Compound	Case	Method	Remark	Shorter of the two reacting Hf-F distances at the TS [angstrom]	d_long(Hf-F) of the reacting pairs at the TS [angstrom]	Shorter of the two reacting Cl-Hf distances at the TS [angstrom]	d_long(Cl-Hf) of the reacting pairs at the TS [angstrom]
non-crystalline HfO2 with an areal fluorine density of 6.7 atoms nm⁻²	reaction F* + HfCl4 → Cl* + HfFCl3 at a full inhibitor layer of aniline (bound by aniline → aniline*; 3.3 per nm²), less one molecule per cell,, 1.19 nm² supercell	r2SCAN+rVV10	one patch of a glass that a learned potential made; the slab has a lower form	2.27	2.33	2.51	3.01